Task: estimate the DFT-LDA result for FeTaTe3 (space group P21/m) (spins alternating (010) planes) (remark: doubtful: it includes the strain energy of another functional's geometry).
Answer: energy difference E − E(FM start) 69.97 meV per Fe atom

Task: estimate the rVV10 result for alpha-tin(II) oxide (ε_[110] = +1.2%, uniaxial).
Answer: E_strain 1.238 meV/atom and uniaxial stress (tension positive) 1.769 GPa

Task: estimate the r2SCAN meta-GGA result for ditantalum silicide (space group I4/mcm, No. 140) (ε_[100] = -1.6%, uniaxial).
Answer: lattice parameter c 5.068 Å, density 13.56 g/cm3, mean NN distance 2.593 Å, smallest first-neighbour distance of tantalum 2.622 Å, longest Ta bond length in the first coordination shell 3.284 Å and average lateral strain 0.535 %
In experiments on unstrained Ta2Si (CuAl2 type, I4/mcm), a = 6.157, c = 5.04 Å. In experiments on unstrained Ta2Si (tetragonal, I4/mcm), the density is 13.54 g/cm³ (theoretical density).

Task: estimate the rev-vdW-DF2 result for InSSbSe2 (space group P3m1, No. 156) (ε_[11-20] = +1%, uniaxial).
Answer: cell volume per atom 26 Å3/atom

Q: What does HSE06+D3(BJ) give for C4H6Te4 (space group P21/c) (remark: doubtful: the cells may differ in a second way, such as a distortion that only some of them made, so their differences needn't come from the stated change)?
A: The theoretical energy gap is 0.0 eV.

Task: estimate the GLLB-SC result for α-B (space group R-3m) (+1.6% biaxial strain in the (11-20) plane).
Answer: CBM effective mass 0.57 m_e
In experiments on unstrained B (β-rhombohedral, R-3m), the electron mass is 4.5 m_e.

Q: What does r2SCAN+rVV10 give for S3Si2 (space group P-31m, No. 162)?
A: The cell volume per atom is 19 Å3/atom.

Q: What does SevenNet-0+D3(BJ) (machine-learned potential) give for InS2Sb3Te4 (space group Pm, No. 6) (remark: without LO-TO splitting)?
A: The highest Γ-point phonon frequency is 224 cm⁻¹.